When an extra F atom in amorphous Ta2N (in one cell, at the most stable site, with nearby atoms Ta 2.07, Ta 2.09, Ta 2.51 Å away, without zero-point energy) is calculated with r2SCAN (remark: not checked against measurements; a site's energy may be too low, if the glass itself settled; a most stable site has a host atom moved to another place, and a lower one may have been missed; a learned potential made the glass), the incorporation energy per atom at the most stable site (F2 gas reference) is -3.65 eV.
We ran PBEsol on rescaled r2SCAN geometries on an extra N atom in amorphous TaC (mean over cells, without zero-point energy) (remark: not checked against measurements; the glass itself settled at a site, which makes this unsure; a cell of the glass isn't fully settled; a most stable site has a host atom moved to another place, and a lower one may have been missed; a site's energy may be too low, if the glass itself settled; a learned potential made the glass) and found that its incorporation energy per atom at the most stable site (N2 gas reference) is -2.07 eV.
We ran RPBE on rescaled r2SCAN geometries on an additional Ar atom in a-MoN (no ZPVE, mean of per-cell values) (remark: not checked against measurements; the glass itself settled at a site, which makes this unsure; a most stable site has a host atom moved to another place, and a lower one may have been missed; a site's energy may be too low, if the glass itself settled; a learned potential made the glass) and found that its dissolution energy at the most stable site per atom, from Ar gas is 3.89 eV.
We ran r2SCAN on an additional O atom in a-Ti42C17N41 (single cell, most stable site, neighbours Ti 1.75, Ti 1.94, N 2.55 Å, no ZPE) (remark: not checked against measurements; a cell of the glass isn't fully settled; a learned potential made the glass) and found that its incorporation energy per atom at the most stable site (triplet O2 gas reference) is -4.02 eV.